First-principles data

β-Si<sub>3</sub>N<sub>4</sub>(0001) slab terminated by 6.0 NH<sub>2</sub> and 6.0 NH per square nanometer of surface, surface N atom (bonded to 2 H and Si, and to Hf of the adsorbate; donating an H bond to N; 0.1 Å below the adsorbate-free surface's top heavy atom; one of 3 alike) beside the adsorbed product of the step Hf-N-H* + SiH2Cl2 → Hf-N-SiH2Cl* + HCl (earlier: HfCl4 binds at N-H and loses Cl as HCl, then NH3 replaces the grafted group's Cl with NH2, releasing HCl (three times)), θ = 0.67 nm⁻² by HSE06 ΔSCF on r²SCAN+rVV10 geometries (remark: its lab check passed, but had no case like this; the product may have lower forms) → core-level N 1s binding energy (from the vacuum level of the adsorbate-free surface, calibrated to one measured line) 402.43 eV, core-level N 1s binding-energy shift (relative to the substrate's own line) 2.00 eV
the reaction cyclo[C(CHC)CH(O)CHCHCHCH]* + O* → cyclo[C(CHC)CH(O)CCHCHCH]* + OH* on Ru(10-15) by rev-vdW-DF2 (remark: this method missed its lab check) → activation barrier from the separately adsorbed reactants 1.93 eV
amorphous In-Ga oxide (In:Ga = 1:1), O atom (bonded to 2 Ga; to 1 In and 2 Ga without the defect; 1.80 Å from the defect) at interstitial H (charge -1; as a hydroxyl; nearest metals Ga at 2.5 Å, In at 2.7 Å, Ga at 2.8 Å, In at 3.1 Å and Ga at 3.3 Å) by DFT (r2SCAN) (remark: such values missed their lab check; a learned potential made the glass; it may ionize in a larger cell; metals trap two of the electrons, and in HSE06 such forms are almost never as stable as charge +1; includes a lasting rearrangement of the glass) → quadrupole coupling C_Q of ¹⁷O 4.41 MHz, field-gradient asymmetry η 0.75
Si (Fd-3m), Bi_Si at the (111) extrinsic stacking fault, charge q = +1, vs. the same site in the bulk crystal by HSE06 on r²SCAN geometries (VASP) (remark: not checked against measurements) → site energy (1.2 Å from the fault's middle, in cubic stacking) 0.007 eV, site energy (2.0 Å from the fault's middle, in hexagonal stacking) -0.065 eV
amorphous In-Ga oxide (In:Ga = 1:5), O atom (bonded to 3 Ga; 2.18 Å from the defect) at an O vacancy holding two H (charge 0; as two H on metals; the missing O was bonded to 3 Ga; nearest metals Ga at 2.0 Å, Ga at 2.0 Å, Ga at 2.5 Å, Ga at 3.2 Å and Ga at 3.6 Å) by DFT (r2SCAN) (remark: not checked against measurements; a learned potential made the glass; with the core hole its sign may differ) → initial-state O 1s binding-energy shift (relative to its element's mean in the defect-free film) 0.55 eV, initial-state O 1s binding-energy shift (relative to the same atom without the defect) -0.04 eV
gas-phase dissociative electron attachment e⁻ + B(allyl)Cl2 → BCl2⁻ + allyl by r²SCAN-D4//ωB97X-D3(BJ) (remark: not checked against measurements) → thermochemical threshold energy at 0 K 2.28 eV
the gas-phase reaction CH2Cl2 → CHCl2 + H by ωB97M(2)//PBE0-D3(BJ) → bond dissociation enthalpy at 298 K 401.9 kJ/mol
a-InGaZnO<sub>4</sub> obtained at a quenching rate of 270 K ps⁻¹, O atom (bonded to 1 In, 1 Ga and 2 Zn; 3.86 Å from the defect) at interstitial H (charge -1; as H on metal; nearest metals Zn at 1.7 Å, In at 2.0 Å, Zn at 2.1 Å, Ga at 2.7 Å and Ga at 3.4 Å) by DFT (r2SCAN) (remark: not checked against measurements; a learned potential made the glass; usually not the lowest form at this charge; without the cell's charged background, about 0.2 eV higher per unit of positive charge; with the core hole its sign may differ) → initial-state O 1s binding-energy shift (relative to its element's mean in the defect-free film) 0.18 eV, initial-state O 1s binding-energy shift (relative to the same atom without the defect) 0.03 eV
the gas-phase reaction Hf(NEtMe)(OMe)3 → HfH(OMe)3 + MeN=CHMe by transition-state theory on ωB97M(2)//PBE0-D3(BJ) (remark: not checked against measurements; the saddle lies below the separated products) → log10 of the high-pressure rate constant in s⁻¹ (200 °C) -6.2, log10 of the high-pressure rate constant in s⁻¹ (300 °C) -2.9, log10 of the high-pressure rate constant in s⁻¹ (400 °C) -0.6
gaseous SnCl3(NCO)⁻, doublet, anion of: trichloro(isocyanato)tin by ωB97X-D3(BJ) → Hirshfeld charge on the Sn atom 0.43 e, least positive Hirshfeld charge on one Cl atom -0.35 e, most positive Hirshfeld charge on one Cl atom -0.30 e, Hirshfeld charge on the isocyanato ligand -0.43 e, Hirshfeld spin population on the Sn atom 0.44, lowest Hirshfeld spin population on one Cl atom 0.09
OSG (SiCOH) with a Si-CH<sub>2</sub>-Si to Si-O-Si ratio of 1:3 (Si<sub>32</sub>C<sub>16</sub>O<sub>48</sub>H<sub>32</sub> cell), reaction Si-O + HBr → Si-Br + H-O of one molecule with one Si-O bond, initial state with the molecule adjacent, one site selected for a low TS, site geometry: d(Si–O) = 1.63 Å, ∠Si–O–Si = 130°, neighbors: 3 O + 1 C (attacked Si), 2 Si (leaving O) by r²SCAN+rVV10 (remark: the glass is a bond-switching model) → Bader charge of the attacked Si 3.15 e, Bader charge of the leaving O -1.63 e, Bader charge of the molecule's Br -0.20 e, Bader charge of the transferred H 0.21 e
gas-phase reaction SiF2 → SiF + F by rev-vdW-DF2//PBE0-D3(BJ) → reaction enthalpy at 298 K 655.9 kJ/mol
bare W(100), one impact of a neutral 8 eV He atom, incident along the normal, on a line that passes 1.41 Å from W at the top and 1.74 Å from W at the top, slab at 0 K, depths below the host's highest atom, negative above it by r²SCAN molecular dynamics (remark: the total energy wasn't well conserved; one trajectory, not a mean) → kinetic energy of the projectile (at 24.2 fs) 1.17 eV, kinetic energy of the projectile (at 27.3 fs) 2.91 eV, kinetic energy of the projectile (at 36.1 fs) 6.39 eV, kinetic energy of the projectile (at 39.7 fs) 7.07 eV, kinetic energy of the projectile (at 43.2 fs) 7.35 eV, kinetic energy of the projectile (at 50 fs) 7.49 eV
amorphous SiO2 with 4.1 OH per nm², reaction O-H* + Hf(NMe2)4 → O-Hf(NMe2)3* + HNMe2 (Hf(NMe2)4 = tetrakis(dimethylamido)hafnium) at a full inhibitor layer of 2,2,6,6-tetramethyl-3,5-heptanedione (enol) (bound by Hthd + OH* → C11H19O2* + H2O; 1.4 per nm²), 1.45 nm² cell, gas at 10 Pa by transition-state theory on ωB97M-V//r²SCAN+rVV10 (remark: not checked against measurements; from a constrained structure, not a true saddle; one patch of a glass that a learned potential made; the reference layer relaxed to a lower form; the slab has a lower form; with estimated vibrations) → log10 of the net rate per site in s⁻¹, ignoring competing reactions (150 °C) -8.5, log10 of the net rate per site in s⁻¹, ignoring competing reactions (250 °C) -7.9, log10 of the net rate per site in s⁻¹, ignoring competing reactions (350 °C) -7.5
clean (100) surface of TiN, reaction [Cl]* + Ru(EtCp)2 → EtCp* + [Cl]Ru(EtCp) (Ru(EtCp)2 = bis(ethylcyclopentadienyl)ruthenium) at a full inhibitor layer of trichloro(propyl)silane (bound by Si(nPr)Cl3 → SiC3H7Cl2* + Cl*; 1.7 per nm²), less one molecule per cell,, surface cell area 1.78 nm² by rev-vdW-DF2//r²SCAN+rVV10 (remark: not checked against measurements) → reaction energy (from the separated reactants to the separated products) 2.91 eV
Sc-substituted m-phase Hf<sub>0.5</sub>Zr<sub>0.5</sub>O<sub>2</sub> (P21/c) with a Sc cation fraction of 6.25% and a compensating O-vacancy fraction of 1.56%, coherent with the (111) plane of the polar phase at +2% biaxial strain, in its own most stable orientation, one SQS supercell (Hf<sub>15</sub>Zr<sub>15</sub>Sc<sub>2</sub>O<sub>63</sub>) by DFT-LDA (remark: not checked against measurements) → mean static permittivity (at fixed strain) 19.3, static permittivity normal to the film (at fixed strain, with its long axis at about 55° to the film's normal, its twofold axis at about 55° to the film's normal and the normal within its obtuse angle) 19.6, mean optical permittivity 5.26, lowest principal static permittivity (at fixed strain) 16.6, middle principal static permittivity (at fixed strain) 20.2, highest principal static permittivity (at fixed strain) 21.2